At the r²SCAN level, the barium titanium oxide Ba2TiO4 in I4/mmm, #139 (remark: has imaginary modes) shows a most imaginary phonon frequency of -126 cm-1, a highest phonon frequency of 724 cm-1 and a highest longitudinal phonon frequency at gamma of 624 cm-1.
According to r²SCAN+U+rVV10, the cesium manganese chloride CsMnCl3 in R-3m, #166 has a calculated band gap of 4.5 eV.
According to HSE06 + spin-orbit coupling, electrons in BiGaTeO6 in P312 has a highest power factor over relaxation time (300 K) of 4.8 ×10¹⁰ W/(m K² s), a highest power factor over relaxation time (600 K) of 15 ×10¹⁰ W/(m K² s) and a highest power factor over relaxation time (900 K) of 28 ×10¹⁰ W/(m K² s).
According to PBEsol + spin-orbit coupling, the hafnium antimonide HfSb in P2_13, #198 has a resistivity at 300 K of 21 μΩ cm.
At the r²SCAN level, the calcium yttrium oxide CaY2O4 in Fd-3m, #227 (absolute temperature 600 K) shows a frequency below which heat is carried in 100 nm grains (50%) of 82 cm-1 and a frequency below which heat is carried in 100 nm grains (90%) of 224 cm-1.
At the r²SCAN level, G-phase Zr6Ni16Ge7 shows a rms displacement along one axis at 298 K (Zr) of 0.066 Å, a rms displacement along one axis at 298 K (Ni) of 0.071 Å and a rms displacement along one axis at 298 K (Ge) of 0.067 Å.
At the HSE06 + spin-orbit coupling level, the scandium indium sulfide ScInS2 in R-3m, #166 shows a undoped Seebeck coefficient with scattering by density of states (600 K) of 657 μV/K and a undoped Seebeck coefficient with scattering by density of states (900 K) of 450 μV/K.
At the HSE level, electrons in TmCuPb in P63mc shows a Seebeck coefficient at 300 K (doping 1e+18 per cm³) of -10 μV/K, a Seebeck coefficient at 300 K (doping 1e+19 per cm³) of -10 μV/K, a Seebeck coefficient at 300 K (doping 1e+20 per cm³) of -10 μV/K and a Seebeck coefficient at 300 K (doping 1e+21 per cm³) of -10 μV/K.